Simulation summary

Sb<sub>2</sub>Te<sub>2</sub>O<sub>7</sub> in C2/m, no. 12 by HSE06 → theoretical energy gap 3.52 eV
Hf<sub>2</sub>CoSn in P2<sub>1</sub>/m, no. 11 by r2SCAN → electronic density of states near the Fermi level (within about 0.4 eV) 0.693 states/eV per atom
(001) BiF<sub>2</sub>Cl surface in Cmcm, no. 63, film 14.3 angstroms in thickness by HSEsol → ionization potential 8.90 eV
AgS<sub>2</sub> in Pa-3, no. 205, neutral antisite Ag on the S sublattice (Ag<sub>S</sub>), 24-atom supercell by PBEsol → electronic density of states near the Fermi level (within about 0.4 eV) 0.442 states/eV per atom
Pd2AuCuSn4, (10-10) film, about 11 Å thick, with Pb for the outermost Sn by PBEsol → electronic density of states near the Fermi level (within about 0.2 eV) 0.487 states/eV per atom
hexagonal YGaO<sub>3</sub> in P6<sub>3</sub>cm, no. 185, Pb-for-Ga substitution (Pb<sub>Ga</sub>), 1 in every 6 substituted by r2SCAN → lattice parameter a 6.118 Å, lattice parameter c 11.85 Å, doped-site bond distance d<sub>avg</sub>, averaged over the 5 nearest neighbours 2.268 Å, lattice volume change on a per-atom basis 4.210 %
(100) Zr<sub>2</sub>PdAl<sub>2</sub> surface in P4/mbm, no. 127, film 12.9 angstroms in thickness by HSE06 (remark: doubtful: it includes the strain energy of another functional's geometry) → γ<sub>surf</sub> 2.01 J/m²
ordered WS<sub>1.4</sub>Se<sub>0.6</sub> in Cm, no. 8, Te-for-Se substitution (Te<sub>Se</sub>) (site 3 of 3), 1 in every 9 substituted by r2SCAN+D3(BJ) → lattice parameter a 12.87 Å, unit cell dimension b 3.215 Å, lattice parameter c 14.57 Å, doped-site bond distance d<sub>avg</sub>, averaged over the 3 nearest neighbours 2.700 Å, lattice volume change on a per-atom basis 1.219 %
In<sub>8</sub>P<sub>5</sub>As<sub>2</sub>Sb in Amm2, no. 38, neutral antisite Sb on the In sublattice (Sb<sub>In</sub>) (site 2 of 4), 32-atom cell, chemical potentials of the pure elements by PET-OMat-S (machine-learned potential) → energy of formation 1.39 eV
ordered Sr<sub>0.5</sub>Ca<sub>1.5</sub>Zn in P4mm, no. 99, Au-for-Zn substitution (Au<sub>Zn</sub>) (next to 4 Ca and 4 Sr), 1 in every 8 substituted by OFR2 (remark: doubtful: it includes the strain energy of another functional's geometry) → substitution energy -1.10 eV
(110) MnAuAg surface in I4mm, no. 107, film 11.8 angstroms in thickness by MS-PBEl → electron work function 4.39 eV
ZrPt<sub>2</sub>S<sub>2</sub>Se<sub>4</sub> in Cm, no. 8, freestanding sheet, 1-layer slab by r2SCAN+D3(BJ) → hole effective mass (harmonic mean over directions) 0.866 mₑ
HgZn<sub>5</sub>SeTe<sub>5</sub> in Cm, no. 8, neutral Se self-interstitial (Se<sub>i</sub>), 36-atom supercell by HISS → theoretical largest spacing between adjacent energy levels near the Fermi level 2.143 eV, theoretical energy gap between occupied and unoccupied states 2.143 eV
ZrNi<sub>5</sub>Al<sub>4</sub> in P4/mmm, no. 123 by PET-OMat-S (machine-learned potential) → lowest zone-center optical phonon frequency (negative if imaginary) 81.46 cm⁻¹
SrPb<sub>2</sub>O<sub>2</sub>Cl<sub>2</sub> in C2/m, no. 12, freestanding sheet, 3-layer slab by HSE06 → electron effective mass m* 0.52 mₑ
Sr<sub>2</sub>Pt<sub>4</sub>Si<sub>3</sub> in C2, no. 5, neutral He interstitial defect (He<sub>i</sub>), 36-atom supercell by HLE17 → electronic density of states near the Fermi level (within about 0.4 eV) 0.529 states/eV per atom
(111) Ca<sub>2</sub>Rh surface in Fm-3m, no. 225, film 11.8 angstroms in thickness by HSEsol → theoretical energy gap 0.00 eV
RbCuTe<sub>3</sub> in C2/c, no. 15, Zn-for-Cu substitution (Zn<sub>Cu</sub>), 1 in every 6 substituted by PET-OMat-S (machine-learned potential) (remark: doubtful: it relaxed to a cell whose proportions differ from the given one's by over 8%) → substitution energy -0.35 eV
(110) LaRhGe surface in I4<sub>1</sub>md, no. 109, film 12.2 angstroms in thickness by HSE06 → electron work function 3.40 eV
Mn4ZnGaC2 in P-6m2, neutral Ga vacancy, 32-atom cell by PBEsol → electronic density of states near the Fermi level (within about 0.4 eV) 0.683 states/eV per atom, electron spin polarization in an energy window around E<sub>F</sub> -4.07 %, M<sub>tot</sub> per cell 30.14 Bohr magnetons, maximum site-projected spin moment 1.921 Bohr magnetons
(001) Nb<sub>2</sub>Mo surface in I4/mmm, no. 139, film 14.6 angstroms in thickness by r2SCAN → electronic density of states near the Fermi level (within about 0.2 eV) 0.914 states/eV per atom
cubic CeO<sub>2</sub>, Pr-for-Ce substitution (Pr<sub>Ce</sub>), 1 in every 16 substituted by r2SCAN → M<sub>tot</sub> per cell 1 Bohr magnetons, maximum site-projected spin moment 1.187 Bohr magnetons
SrMg<sub>4</sub>Zn in Pmma, no. 51 by r2SCAN → electronic density of states near the Fermi level (within about 0.4 eV) 0.445 states/eV per atom
HfSnSe2Te2 in C2/m, (100) surface, 12.5 Å film by PBEsol → avg. NN distance r<sub>NN</sub> 2.770 Å, film thickness measured between the outermost atomic centers 10.01 Å, smallest interatomic separation 2.648 Å